Simulation summary

am-HfO2 with a surface OH concentration of 6.7 per nm², C atom (bonded to 3 H and C; one of 2 alike) of intact adsorbed HNEt2, surface coverage 0.84 nm⁻² by r2SCAN ΔSCF on r2SCAN+rVV10 geometries (remark: its lab check passed, but had no case like this; one small patch, and a learned potential made the glass) → C 1s binding energy (referenced to the vacuum level of the adsorbate-free surface, calibrated to one measured line) 289.66 eV
hydroxyl-covered (0001) face of alpha-Al2O3 bearing 15.3 bridged OH groups per square nanometre, C atom (in a molecule with no bond to the surface; bonded to 3 H and C) of intact adsorbed Pt(MeCp)Me3, surface coverage 0.73 nm⁻² by r2SCAN ΔSCF on r2SCAN+rVV10 geometries (remark: its lab check passed, but had no case like this) → C 1s binding energy (referenced to the vacuum level of the adsorbate-free surface, calibrated to one measured line) 289.81 eV
Ru(0001) with 1 ML of H in fcc sites, C atom (bonded to 3 H and C; one of 2 alike) of intact adsorbed SiH3(NEt2), surface coverage 0.99 nm⁻² by RPBE ΔSCF on r2SCAN+rVV10 geometries (remark: its lab check passed, but had no case like this; the hole is probably overscreened in this small cell) → C 1s binding energy (referenced to the Fermi level, calibrated to one measured line) 284.87 eV